DFT results

formula & space group & theory & calculated band-gap energy [eV] \\
\hline
SbAl$_4$BAs$_6$ & P3m1, no. 156 & HSE06 hybrid DFT & 0.00 \\